Simulation summary

r2SCAN+rVV10 run on Pca2_1 ZrO2 (010) slab in vacuum (6 cation layers), polar axis c, with 2 HCl taken up on each face per 27 Å² cell (remark: not checked against measurements; sensitive to the arrangement of H; the k-mesh can miss a band edge) finished: electron affinity (from the bulk band edge, mean of both faces) = 4.35 eV
one-shot HSE06 on r2SCAN+rVV10 orbitals and geometries run on Pca2_1 HfO2 (110) slab in vacuum (3 cation layers), polar axis c, bare (remark: not checked against measurements; it may have no barrier to the lower form; only metastable; the k-mesh can miss a band edge) finished: electron affinity (from the bulk band edge, mean of both faces) = 0.43 eV
one-shot HSE06 on r2SCAN+rVV10 orbitals and geometries run on free-standing (110) film of 10 cation layers cut from zinc blende (F-43m) AlN, indexed on a 4.4 × 4.4 × 4.4 Å cell, 2×2 cell, with 5 H2O taken up on each face per 54 Å² cell (remark: not checked against measurements; sensitive to the arrangement of H; the k-mesh can miss a band edge) finished: electron affinity (from the bulk band edge, mean of both faces) = 2.73 eV
one-shot HSE06 on r2SCAN+rVV10 orbitals and geometries run on Pca2_1 Hf0.5Zr0.5O2 (111) slab in vacuum (5 cation layers), polar axis c, Hf and Zr in alternate planes, with 3 H2O taken up on each face and 1 × (H⁺ taken off on the positive face and H⁺ added on the negative face) per 45 Å² cell (remark: not checked against measurements; sensitive to the arrangement of H; the k-mesh can miss a band edge) finished: electron affinity (from the bulk band edge, polarization's positive face) = 2.05 eV, electron affinity (from the bulk band edge, polarization's negative face) = 1.05 eV
one-shot HSE06 on r2SCAN+rVV10 orbitals and geometries run on free-standing brookite TiO2(001) slab with 6 cation layers, indexed on a 9.2 × 5.4 × 5.1 Å cell, with 2 HF taken up on each face per 50 Å² cell (remark: not checked against measurements; sensitive to the arrangement of H; one-shot gaps come out too wide in this compound; the k-mesh can miss a band edge) finished: electron affinity (mean of both faces) = 4.41 eV, computed band gap (counting any surface states) = 4.26 eV
r2SCAN+rVV10 run on unsupported w-ZnO(10-10) film (P6_3mc, 6 cation layers), 2×1 cell, with 3 H2O taken up on each face per 34 Å² cell (remark: not checked against measurements; some molecules are loosely bound and turn easily; sensitive to the arrangement of H; the k-mesh can miss a band edge) finished: electron affinity (from the bulk band edge, mean of both faces) = 4.95 eV
r2SCAN+rVV10 run on free-standing α-Ga2O3(0001) thin film (corundum, R-3c, 6 cation layers), indexed on a 5.0 × 5.0 × 13.4 Å cell, bare (remark: not checked against measurements; the k-mesh can miss a band edge) finished: electron affinity (from the bulk band edge, mean of both faces) = 3.73 eV